Calculated properties

At the r2SCAN+rVV10 level, Al-doped, O-deficient tetragonal ZrO2 (P42/nmc) with Al on 6.25% of cation sites and compensating vacancies on 1.56% of O sites (Zr30Al2O63 SQS supercell, one configuration, matched to the polar phase's (111) plane at +1% biaxial strain, own lowest-energy orientation) (remark: not checked against measurements) shows a smallest of the three pseudocubic lattice parameters of 5.078 Å, a pseudocubic lattice parameter bpc, with apc ≤ bpc ≤ cpc of 5.082 Å and a length of the longest pseudocubic cell edge of 5.220 Å.
At the r2SCAN+rVV10 level, polar orthorhombic (Pca21) Hf0.5Zr0.5O2 with Si on 6.25% of the cation sites (clamped to the polar phase's (111) plane at -1% biaxial strain, in its own lowest orientation, one quasi-random Hf15Zr15Si2O64 cell) (remark: not checked against measurements) shows a smallest of the three pseudocubic lattice parameters of 4.990 Å, a pseudocubic lattice parameter bpc, with apc ≤ bpc ≤ cpc of 5.019 Å and a length of the longest pseudocubic cell edge of 5.280 Å.